DFT results

Y2HTe2 (space group P-6m2)
functional: r2SCAN+rVV10
net magnetic moment: 0.00 μB per atom

SO2 (space group Aea2)
functional: rev-vdW-DF2
net magnetic moment: 0.00 μB per atom

LiScPt2 (space group Fm-3m, cubic)
functional: DFT-r2SCAN
net magnetic moment: 0.00 μB per atom

LuZnAlC2 (space group P3m1, trigonal)
functional: r2SCAN+rVV10
net magnetic moment: 0.00 μB per atom

NiIrZn2 (space group Fm-3m)
functional: DFT-r2SCAN
net magnetic moment: 0.00 μB per atom

Th2N2Te (space group I4/mmm, tetragonal)
functional: r2SCAN+rVV10
net magnetic moment: 0.00 μB per atom

LiAuZn2 (space group Fm-3m, cubic)
functional: BEEF-vdW
net magnetic moment: 0.00 μB per atom

Mn2AlH (space group I-4m2, tetragonal)
functional: DFT-r2SCAN
net magnetic moment: 0.00 μB per atom

Y2BiSc3O9 (space group P6_3cm, hexagonal)
functional: DFT-r2SCAN
net magnetic moment: 0.00 μB per atom

Cd(NH3)I (space group R-3m, rhombohedral)
functional: HSE06+D3
net magnetic moment: 0.00 μB per atom

Li2Hg2In (space group P4/mbm, tetragonal)
functional: DFT-r2SCAN
net magnetic moment: 0.00 μB per atom

NaLaS2 (space group P63/mmc)
functional: DFT-r2SCAN
net magnetic moment: 0.00 μB per atom

HfNbCS2 (space group P3m1, trigonal)
functional: optB86b-vdW
net magnetic moment: 0.00 μB per atom

TiWP2 (space group P63/mmc)
functional: DFT-PBEsol
net magnetic moment: 0.00 μB per atom

Na2HgSiTe4 (space group I-42m, tetragonal)
functional: DFT-HSE06
net magnetic moment: 0.00 μB per atom

V2GaC (space group P6_3/mmc, hexagonal)
functional: DFT-r2SCAN
net magnetic moment: 0.00 μB per atom